Computed values

hydroxylated monoclinic HfO2(-111) slab with a terminal OH density of 2.3 nm⁻² and a bridging OH density of 2.3 nm⁻², reaction O-H* + MoF6 → O-MoF5* + HF (with that O pulled off the surface), surface cell area 1.31 nm²
functional: optB88-vdW//r²SCAN+rVV10
remark: r2SCAN+rVV10 missed its lab check on barriers; a lower path may exist; includes a rearrangement of the surface; the adsorbed and transition states count from slightly different forms of the surface; the adsorbed molecule has a nearly broken bond
activation barrier (from the adsorbed state): 0.67 eV

(101) face of α-cristobalite (SiO2) bearing 4.9 OCH3 groups per square nanometer, reaction HfCl4 → HfCl3* + Cl* (opening one of the surface's Si-O bonds), surface cell area 1.63 nm²
functional: rev-vdW-DF2//r²SCAN+rVV10
remark: not checked against measurements
reaction energy (from the separated reactants to the adsorbed products): 0.75 eV

pristine W(110), tetrakis(dimethylamido)molybdenum adsorbed on a full inhibitor layer of aniline (bound by aniline → C6H6N* + ½ H2; 2.7 per nm²), surface cell area 1.48 nm²
functional: transition-state theory on r²SCAN+rVV10
remark: not checked against measurements; with estimated vibrations
Arrhenius activation energy of molecular desorption (250 °C): 0.70 eV
log10 of the prefactor of molecular desorption in s⁻¹ (250 °C): 18.6
log10 of the rate constant of molecular desorption in s⁻¹ (150 °C): 10.3
log10 of the rate constant of molecular desorption in s⁻¹ (250 °C): 11.9
log10 of the rate constant of molecular desorption in s⁻¹ (350 °C): 13.0

pristine Cu(111), reaction Si(NCO)4 → Si(NCO)3* + NCO* at a full inhibitor layer of butanethiol (bound by BuSH → C4H9S* + ½ H2; 6.1 per nm²), less one molecule per cell,, surface cell area 1.48 nm²
functional: rev-vdW-DF2//r²SCAN+rVV10
remark: not checked against measurements
reaction energy (from the separated reactants to the adsorbed products): 1.51 eV

bare TiN(100), MoO2Cl2 adsorbed on a full inhibitor layer of iodoethane (bound by EtI → C2H5* + I*; 1.7 per nm²), 1.78 nm² cell
functional: transition-state theory on r²SCAN+rVV10
remark: not checked against measurements; with estimated vibrations
Arrhenius activation energy of molecular desorption (400 °C): 3.60 eV
log10 of the prefactor of molecular desorption in s⁻¹ (400 °C): 19.1
log10 of the rate constant of molecular desorption in s⁻¹ (250 °C): -15.6
log10 of the rate constant of molecular desorption in s⁻¹ (400 °C): -7.8
log10 of the rate constant of molecular desorption in s⁻¹ (550 °C): -2.9

bare Ru(0001), reaction HfCl4 → HfCl3* + Cl* at a full inhibitor layer of (dimethylamino)dimethyl(3,3,3-trifluoropropyl)silane (bound by SiMe2(C2H4CF3)(NMe2) → SiC7H15NF3* + ½ H2; 1.9 per nm²), less one molecule per cell,, 1.57 nm² cell, gas at 10 Pa
functional: transition-state theory on rev-vdW-DF2//r²SCAN+rVV10
remark: not checked against measurements; an unconfirmed saddle; the inhibitors move aside, over an unknown barrier; with estimated vibrations
Arrhenius activation energy of the reaction from the adsorbed state (250 °C): 0.39 eV
log10 of the rate constant of the reaction from the adsorbed state in s⁻¹ (250 °C): 9.3
log10 of the reverse rate constant in s⁻¹ (250 °C): 9.5
log10 of the forward rate per site in s⁻¹, ignoring the reverse reaction (250 °C): 4.1